Calculated properties

Task: estimate the PW91 result for intermetallic RbFe$_{2}$Bi$_{2}$ (I4/mmm) (ferromagnetic (110) planes stacked antiferromagnetically).
Answer: density of states within about 0.4 eV of the Fermi level 0.842 states/eV per atom and largest spin moment on one atom 2.439 μB

Task: estimate the LAK result for VW$_{3}$GeSi$_{7}$ (Cm).
Answer: density of states within about 0.4 eV of the Fermi level 0.232 states/eV per atom

Q: What does rev-vdW-DF2 give for NbW3S2Se6 (P3m1) (+3.6% biaxial strain in the (0001) plane, other dimensions held)?
A: The density of states within about 0.4 eV of the Fermi level is 0.234 states/eV per atom, the energy relative to the unstrained cell is 34.28 meV/atom and the mean in-plane stress, positive in tension is 7.246 GPa.

Task: estimate the DFT-PBEsol result for barium tantalum titanium oxide (Ba$_{3}$TaTi$_{2}$O$_{9}$) (P4/mmm) ((001)-plane biaxial strain: +1%).
Answer: density of states within about 0.4 eV of the Fermi level 0.187 states/eV per atom, energy relative to the unstrained cell 2.715 meV/atom and mean in-plane stress, positive in tension 3.606 GPa

Q: What does r2SCAN+rVV10 give for AlBAs$_{2}$ (P$\bar{6}$2m)?
A: The density of states within about 0.4 eV of the Fermi level is 0.101 states/eV per atom.

Task: estimate the r2SCAN+D3(BJ) result for MoS$_{2}$ (molybdenum disulfide) (P2$_{1}$/m).
Answer: density of states within about 0.4 eV of the Fermi level 0.289 states/eV per atom

Task: estimate the DFT-PBEsol result for sodium nickel chloride (Na$_{2}$NiCl$_{4}$) (I4$_{1}$/amd) (+4.5% equibiaxial strain in (001), other strain components zero) (remark: doubtful: the average over energy may be far from the value at the Fermi level itself, and can even change the other way).
Answer: density of states within about 0.4 eV of the Fermi level 0.534 states/eV per atom

Q: What does DFT (r2SCAN) give for ordered TiGe$_{0.25}$Si$_{1.75}$ (C2) (+3% [001] uniaxial strain, lateral dimensions fixed) (remark: doubtful: the average over energy may be far from the value at the Fermi level itself, and can even change the other way)?
A: The density of states within about 0.4 eV of the Fermi level is 0.339 states/eV per atom.